{"compound": "Cu2CrS4", "space_group": "I-42m", "method": "r²SCAN+rVV10", "average second-order on-site IFC of Cu atoms [N/m]": 122, "average second-order on-site IFC of Cr atoms [N/m]": 422, "average second-order on-site IFC of S atoms [N/m]": 170}